Calculated properties

At the DFT (r2SCAN) level, cryolite (Na3AlF6) shows a field gradient Vzz (Al) of 0.161 ×10²¹ V/m², a field gradient's asymmetry (Al) of 0.93, a quadrupole coupling size (Al) of 0.570 MHz and a highest NQR line (Al) of 0.152 MHz.
At the DFT (r2SCAN) level, Sr2Y2Ge2O in I4/mmm, tetragonal shows a field gradient Vzz (Ge) of -2.52 ×10²¹ V/m², a field gradient's asymmetry (Ge) of 0.00, a quadrupole coupling size (Ge) of 11.9 MHz, a highest NQR line (Ge) of 1.99 MHz, a field gradient Vzz (O) of 1.61 ×10²¹ V/m² and a field gradient's asymmetry (O) of 0.00.
At the DFT (r2SCAN) level, Zr2RhPt3Si4 in P-4m2 shows a field gradient Vzz (Zr) of 4.29 ×10²¹ V/m², a field gradient's asymmetry (Zr) of 0.12, a quadrupole coupling size (Zr) of 18.2 MHz, a highest NQR line (Zr) of 5.46 MHz, a field gradient Vzz (Rh) of -5.19 ×10²¹ V/m² and a field gradient's asymmetry (Rh) of 0.00.
According to r2SCAN+rVV10, NH4CdCl3 in Pnma, orthorhombic has a field gradient Vzz (N) of 0.17 ×10²¹ V/m², a field gradient's asymmetry (N) of 0.77, a quadrupole coupling size (N) of 0.084 MHz, a highest NQR line (N) of 0.079 MHz, a field gradient Vzz (Cd) of -4.21 ×10²¹ V/m² and a field gradient's asymmetry (Cd) of 0.96.